Formula	Space group	Theory	Shear modulus of elasticity [GPa]	Elastic modulus [GPa]	Poisson's ratio	Theoretical density [g/cm^3]	Bulk modulus of elasticity [GPa]	Universal elastic anisotropy index	lab value
As₂HLiSr₃	Pnma	r²SCAN	32.2	76.9	0.19	4.11	41.3	0.09	-
C₈H₈Cl₂O₄S	P1̄	r2SCAN+rVV10	7.2	18.4	0.27	1.80	12.4	1.4	-
orthorhombic FeSi₂	-	r²SCAN	147	354	0.20	5.08	197	0.02	Young's modulus = 205 GPa, density = 4.93 g/cm³ (β, orthorhombic, X-ray), bulk modulus = 243.5 GPa
CCr₃P	Cmcm	r²SCAN	112	263	0.18	5.86	134	0.38	-
S₄Sc₃	C2/m	r²SCAN	42.1	107	0.27	3.04	76.4	0.23	-
Ba₂PPd₆Sb	R3̄m	r²SCAN	26.4	72.0	0.37	7.98	89.0	0.79	-
Ge₂Ni₂Sm	I4/mmm	r²SCAN	55.5	145	0.31	8.41	126	0.20	-
CuInLa₂	P4/mmm	r²SCAN	19.8	52.7	0.33	6.89	51.6	0.83	-
IrPt₄Rh₅	P4/mmm	r²SCAN	129	334	0.30	17.1	274	0.20	-
L21 AlHfPd₂	-	r²SCAN	22.4	64.5	0.44	10.7	169	0.15	-
Ba4TeSe3	I4/mmm	r2SCAN+rVV10	22.1	55.5	0.26	5.00	38.1	1.2	-
N₂NaNp	C2/m	r²SCAN	47.8	120	0.25	7.90	70.5	2.2	-